Calculated properties

* ordered Ge₀.₅Sn₀.₅Si₂N₄ (P1), Al_{Si} center (site 4 of 4), site fraction 1/8: RPBE M_tot per cell 0.999 Bohr magnetons, maximum site-projected spin moment 0.148 Bohr magnetons
* BP (I-4m2), neutral P vacancy, under +1.6% of biaxial strain in the (001) plane, 32-atom cell: PBE M_tot per cell 0.998 Bohr magnetons, maximum site-projected spin moment 0.092 Bohr magnetons
* ordered Sc₀.₂₅Ga₀.₂₅Al₀.₅N (Pm), Nᵢ⁰ center, 32-atom host supercell: r²SCAN+D3(BJ)-ATM M_tot per cell 1 Bohr magnetons, maximum site-projected spin moment 0.209 Bohr magnetons
* ilmenite NiTiO₃, Fe_{Ni} center, 25% Fe substitution: r²SCAN+rVV10 (remark: not the ground state) M_tot per cell 10 Bohr magnetons, maximum site-projected spin moment 3.479 Bohr magnetons